CH2CHCH adsorbed on Rh(111) precovered with 9.9 O per nm², 1.01 nm² cell / rev-vdW-DF2 (remark: the layer rearranges into a higher form than its reference, and a lower one may exist; the search may have missed a lower arrangement of the layer) / adsorbate net charge from Bader charge analysis: 0.06 e / work function change upon adsorption, ΔΦ: -0.80 eV / highest harmonic vibrational frequency of the adsorbate: 3135 1/cm
OH-terminated amorphous SiO2 (4.1 OH/nm²), reaction O-SiHMe(OEt)* + H2O → O-SiHMe(OH)* + EtOH (co-reactant's ligand exchange; following O-H* + SiHMe(OEt)2 → O-SiHMe(OEt)* + EtOH; the grafted Si is bonded to one O of the surface), 1.45 nm² cell / r2SCAN+rVV10 (remark: one patch of a glass that a learned potential made) / ΔZPE‡ (transition state minus adsorbed state): -0.06 eV / difference in zero-point energy between the transition state and the separated reactants: 0.04 eV / ΔZPE_ads before reaction: 0.09 eV / ZPE correction to the reaction energy, separated reactants → separated products: 0.09 eV
zincblende GaP, interstitial hydrogen (H_i), charge -1, no free-carrier scattering / HSE06 (partly with r2SCAN force constants) + T-matrix and Boltzmann transport (remark: the same calculation in r2SCAN missed its lab check on dopants that give free carriers; the defect's scattering is probably a little low; may not be converged in the phonon mesh) / κ_lat(300 K) at a defect concentration of 1×10¹⁷ cm⁻³: 112 W/mK / kL (300 K, defect conc. 1e18 cm⁻³): 103 W/mK / lattice heat conductivity for 1 × 10¹⁹ defects per cubic centimeter at 300 K: 76.6 W/mK / lattice thermal conductivity κL (300 K, 1e20 defects/cm³): 41.9 W/mK / κ_lat(300 K) at a defect concentration of 1×10²¹ cm⁻³: 19.2 W/mK
a single W adatom on W(110) with In in a quarter of its top layer / transition-state theory on PBEsol with r2SCAN+rVV10's prefactor (remark: not checked against measurements; the adatom is metastable, as it's lower once it enters or rearranges the surface; the added element's arrangement is assumed; the prefactor is assumed, and may be tenfold off) / surface exchange rate per path for the adatom at 25 °C: 1.9e-31 s⁻¹ / surface exchange rate per path for the adatom at 100 °C: 1e-22 s⁻¹ / surface exchange rate per path for the adatom at 250 °C: 9.6e-13 s⁻¹ / surface exchange rate per path for the adatom at 400 °C: 3.2e-07 s⁻¹
amorphous InGaZnO4 generated with a cooling rate of 3 K/ps, O atom (of those within 4 Å) whose 1s level changes most at an O vacancy (charge +2) / LAK with a full core hole on r2SCAN geometries (remark: such values missed their lab check; a learned potential made the glass; some sites aren't minima in HSE06; some sites include a lasting rearrangement of the glass) / O K-edge XANES centroid energy (max. of 16 sites, range 528–548 eV, broadening 1 eV, calibrated to the expt. ZnO peak): 539.05 eV / 1σ scatter in the centre of gravity of the oxygen K-edge absorption among 16 sites: 0.31 eV / average defect-induced shift in the oxygen K-edge absorption onset over 16 sites, each referenced to the same atom without the defect: -0.12 eV / displacement of the oxygen K-edge absorption threshold energy from the same atom's defect-free value, minimum over 16 sites: -1.06 eV / O K-edge absorption onset shift relative to the same atom without the defect, maximum over 16 sites: 1.13 eV / 1σ width of the distribution of O K-edge absorption onset shifts over 16 sites: 0.55 eV
ZnO (hexagonal, P63mc) with 6.25% Ti occupancy on the Zn site (2.6×10²¹ cm⁻³), periodic array of neutral dopants, at the undoped r2SCAN lattice, no spin-orbit coupling / r2SCAN (remark: the same calculation in HSE06 missed its lab check) / calculated band-gap change ΔEg for jellium electron doping of the pure host to the same carrier concentration: -0.057 eV / blue shift of the absorption edge of the undoped host at the same electron concentration in jellium: 1.958 eV / optical effective mass of the undoped host with the same number of electrons added in a jellium background: 0.583 m0 / unscreened plasma frequency of the undoped host with the same number of electrons in a jellium background: 2.50 eV
Ru9Zn7Sb8 (Fm-3m), r2SCAN structure / PBEsol + Boltzmann transport with a constant mean free path (remark: not checked against measurements) / relative resistivity change in a transverse magnetic field (orbital effect, averaged over three axes, B times mean free path of 100 T nm): 2.4 % / relative resistivity change in a transverse magnetic field (orbital effect, averaged over three axes, B times mean free path of 1000 T nm): 74 % / orbital Δρ/ρ (B ∥ I, three-axis average, Bℓ = 100 T nm): 1.6 % / orbital Δρ/ρ (B ∥ I, three-axis average, Bℓ = 1000 T nm): 30 %
Al(CH3CH(CH2)CH3)I fragment adsorbed on the aluminum-terminated (110) surface of Al3Ta / optB88-vdW//rev-vdW-DF2 (remark: the same calculation in rev-vdW-DF2 missed its lab check) / formation energy (reference phases: Al(s), CH4(g), HI(g), H2(g)): 0.13 eV